| Formula | Space group | System | Functional | Remark | Result |
|---|---|---|---|---|---|
| Cs$_{2}$KNaOI$_{2}$ | No. 71 | - | r2SCAN+D3(BJ) | - | E$_{form}$ -1.64 eV/atom |
| Hf$_{3}$CN | No. 160 | - | MACE-MPA-0 (machine-learned potential) | - | frequency of the lowest Γ-point optical mode (negative values denote imaginary frequencies) 81.21 1/cm |
| BaCu2InS4 | I-42m | - | PBEsol | - | E$_{form}$ -0.80 eV/atom |
| HfIn3N4 | Pm-3m | +0.8% biaxial strain in the (110) plane | r²SCAN | - | volume per atom 12.9 Å3/atom |
| Fe$_{6}$TlGe | No. 123 | - | HSE06 | - | E$_{form}$ 0.09 eV/atom |
| MgScCu4 | F-43m | +2% uniaxial strain along [111] | HSE06 | - | volume per atom 15.0 Å3/atom |
| Be$_{2}$CdHgS$_{4}$ | No. 82 | - | HSE06 | - | calculated smallest direct gap 2.903 eV |
| Sc2Au4Cu2B | I4/mmm | - | r2SCAN+SOC | - | volume per atom 15.9 Å3/atom |
| BaCaCu$_{2}$P$_{2}$ | No. 164 | - | r2SCAN+SOC | - | volume per atom 20.7 Å3/atom |
| GaAl$_{3}$P$_{2}$Bi$_{2}$ | No. 160 | +1.5% biaxial strain in the (0001) plane | SG4 | - | volume per atom 26.0 Å3/atom |
| YNbN$_{2}$ | No. 194 | - | PET-OMAD-S (machine-learned potential) | - | elastic stiffness c44 167.7 GPa; ν$_{VRH}$ 0.224; longitudinal wave speed c$_{L}$ in a polycrystal 7.674 km s⁻¹; transverse sound velocity v$_{t}$ of the polycrystalline aggregate 4.576 km s⁻¹; elastic Debye temperature θ$_{D}$ 660.5 K |
| BaPtSn$_{3}$ | No. 107 | - | PBEsol | - | DOS near E$_{F}$ (about ±0.2 eV) 0.331 states/eV per atom |
| Ga$_{7}$N$_{2}$P$_{5}$ | No. 160 | - | SevenNet-l3i5 (machine-learned potential) | - | volume per atom 18.2 Å3/atom |
| ordered Hf$_{0.5}$Ti$_{0.5}$O$_{2}$ | No. 109 | - | r²SCAN | - | frequency of the lowest Γ-point optical mode (negative values denote imaginary frequencies) 56.94 1/cm |
| In2Al4P3As3 | P3m1 | - | r²SCAN | without LO-TO splitting | highest phonon wavenumber at q = 0 (without LO–TO splitting) 458 1/cm |
| Pd$_{2}$Ga$_{3}$ | No. 164 | - | HSE06 | - | volume per atom 16.3 Å3/atom |